The band of the symmetric C-H stretch of CH3 bonded to Si (3 modes per cell) at the reacting site after the step SiMe3Cl → SiMe3* + Cl* on bare TiN(100) surface (1.2 nm² cell) was studied in r2SCAN+rVV10 (remark: such values missed their lab check in r2SCAN+rVV10; the product may have lower forms), where its lowest harmonic frequency in the band equals 2959 cm⁻¹ and its harmonic wave number of the uppermost mode in the band equals 2984 cm⁻¹.

a short-circuited TiN(111)/Al0.67Sc0.33N(0001)/TiN(111) capacitor with a wurtzite film and Ti-terminated electrodes (8 cation planes thick, ordered alloy with zigzag chains of the rarer cation, rock-salt TiN strained to fit the film, single domain, with Si in place of all the outermost cations at its top interface, polarized away from the top interface) was studied in r2SCAN+rVV10 (remark: the same calculation in HSE06 missed its lab check; the electrode is strained by up to 5.6%; an interface reacted; carriers spilled into the film in r2SCAN+rVV10, so barriers and fields reflect a pinned band edge, not the interface), where its electron Schottky barrier height with polarization pointing away from the interface equals -0.44 eV, its E_C − E_F at the interface that the polarisation points towards equals 1.89 eV, its Schottky barrier for holes Φ_Bp (P away from the contact) equals 3.96 eV and its φ_Bp at the interface where P points from the film into the electrode equals 1.63 eV.